Calculated properties

When Ge on Al's site in alpha-Al2O3 in R-3c (charge -3, Ge relaxed off the site, no free-carrier scattering, 1e20 defects/cm³) is calculated with HSE06 (partly with r2SCAN force constants) + T-matrix and Boltzmann transport (remark: the same calculation in r2SCAN missed its lab check on dopants that give free carriers; the defect's scattering is probably a little low), the mode-averaged phonon-defect scattering rate at ν = 2 THz is 6.0 ns⁻¹, the mode-averaged phonon-defect scattering rate at ν = 3 THz is 210 ns⁻¹, the mode-averaged phonon-defect scattering rate at ν = 4 THz is 340 ns⁻¹, the mode-averaged phonon-defect scattering rate at ν = 6 THz is 360 ns⁻¹, the mode-averaged phonon-defect scattering rate at ν = 8 THz is 280 ns⁻¹ and the mode-averaged phonon-defect scattering rate at ν = 12 THz is 310 ns⁻¹.
We ran r2SCAN + T-matrix and Boltzmann transport on the C_Mg defect in magnesia (charge -2, 2 unpaired electrons, C relaxed off the site, like an interstitial beside a vacancy, no free-carrier scattering, 1e20 defects/cm³) (remark: this method missed its lab check on dopants that give free carriers; the defect's scattering is probably a little low; leaves out scattering by the defect's spin or reorientation) and found that its mode-averaged phonon-defect scattering rate at ν = 2 THz is 36 ns⁻¹, its mode-averaged phonon-defect scattering rate at ν = 3 THz is 330 ns⁻¹, its mode-averaged phonon-defect scattering rate at ν = 4 THz is 250 ns⁻¹, its mode-averaged phonon-defect scattering rate at ν = 6 THz is 280 ns⁻¹, its mode-averaged phonon-defect scattering rate at ν = 8 THz is 250 ns⁻¹ and its mode-averaged phonon-defect scattering rate at ν = 12 THz is 270 ns⁻¹.